Calculated properties

Within DFT (r2SCAN), an Au5Sn(10-10) slab (R32) (4.4 Å slab) (remark: doubtful: it includes the strain energy of another functional's geometry) is found to have a surface energy per unit area of 0.8 J/m2. Within MACE-MPA-0 (machine-learned potential), LiHg2InS4 (Pmn2_1) is found to have a heat of formation of -0.5 eV atom⁻¹. Within hybrid DFT (HSE06), the (010) surface of Au6Ag2In (C2/m) (6.3 Å film) is found to have a mean density of states in a window of roughly ±0.2 eV centred on EF of 0.291 states/eV per atom. TiC2O6 (P2_1/c) was studied in DFT (LDA) (remark: doubtful: it includes the strain energy of another functional's geometry), where its heat of formation equals -2.1 eV atom⁻¹. Neutral Ti_{Sn} in TiPt6Sn (P4/mmm) (vs. pure elements, 32 atoms/cell) was studied in hybrid DFT (HSE06) (remark: doubtful: it includes the strain energy of another functional's geometry), where its defect formation enthalpy ΔHf equals -1.6 eV. Zn5Se2Te3 (Imm2) was studied in HSE12+SOC, where its theoretical lowest direct bandgap equals 1.925 eV and its hole eff. mass (directional harmonic avg.) equals 0.256 m₀. Hf5ZrSe8 (P1) was studied in DFT-PBEsol, where its heat of formation equals -1.3 eV atom⁻¹. MnCo (P-3m1) was studied in DFT-PBEsol, where its heat of formation equals 0.0 eV atom⁻¹. Within HSE06+D3(BJ), neutral V_{In} (site 8 of 8) in In8TeS3Se4 (Pm) (calculated in a cell of 32 atoms) is found to have a theoretical largest spacing between adjacent energy levels near the Fermi level of 1.329 eV and a theoretical HOMO-LUMO energy gap ΔEHL of 0.000 eV. a FeCo4Al5(110) slab (P4/mmm) (4.0 Å slab) was studied in hybrid DFT (HSE06) (remark: doubtful), where its electron work function equals 4.3 eV. Pd_{Pt} (site 2 of 3) in Pt5Cu3 (R-3m) (5% Pd doping) was studied in BEEF-vdW, where its mean density of states in a window of roughly ±0.4 eV centred on EF equals 0.782 states/eV per atom. a Ca4N2ClI(11-20) slab (R-3m) (5.5 Å slab) was studied in SOGGA, where its ionisation energy equals 3.0 eV. Neutral V_{Pd} in Ca2Pd2Cu (Immm) (vs. pure elements, 30 atoms/cell) was studied in DFT (r2SCAN), where its defect formation enthalpy ΔHf equals 1.9 eV. ZrSn3Te8 (P2/m) was studied in DFT (LDA), where its mean density of states in a window of roughly ±0.4 eV centred on EF equals 0.580 states/eV per atom. Within EV93, Ta_{Hf} in SnHfSe3 (P-1) (1/6 substitution) is found to have a theoretical HOMO-LUMO energy gap ΔEHL of 0.000 eV. a TiTaCu(100) slab (P4/nmm) (8.0 Å slab) was studied in hybrid DFT (HSE06), where its mean density of states in a window of roughly ±0.2 eV centred on EF equals 0.657 states/eV per atom. orthorhombic lanthanum titanium trioxide was studied in r²SCAN+D3(BJ)-ATM, where its mean density of states in a window of roughly ±0.4 eV centred on EF equals 0.472 states/eV per atom. Within PET-OMat-S (machine-learned potential), Cs2MgCdAs2 (P-4m2) is found to have a Hill shear modulus of 12.62 GPa, a polycrystalline Young's modulus (Hill) of 30.61 GPa, a c11 of 49.74 GPa, a c12 of 7.52 GPa, a c13 of 9.76 GPa and a c33 of 19.58 GPa. Within r²SCAN+SOC, Ti6Ga2P (P-62m) is found to have a mean density of states in a window of roughly ±0.4 eV centred on EF of 0.859 states/eV per atom. Ga_{Hg} (site 2 of 3) in CdHgSeTe (P1) (1/9 substitution) was studied in hybrid DFT (HSE06), where its theoretical largest spacing between adjacent energy levels near the Fermi level equals 0.411 eV and its theoretical HOMO-LUMO energy gap ΔEHL equals 0.000 eV. Within WC, a VGe(001) slab (P2_13) (7.2 Å slab) is found to have a theoretical band-gap energy of 0.0 eV. a Nb3MoRu2(010) slab (Cmmm) (13.4 Å slab) was studied in HISS, where its theoretical band-gap energy equals 0.0 eV. Fe_{Pt} in fluorite-type platinum dialuminide (Fm-3m) (1/16 substitution) was studied in GAM, where its substitution energy equals 2.3 eV. a BaZnSn(11-20) slab (P6_3/mmc) (4.6 Å slab) was studied in GAM (remark: doubtful: it includes the strain energy of another functional's geometry), where its surface energy per unit area equals 0.5 J/m2.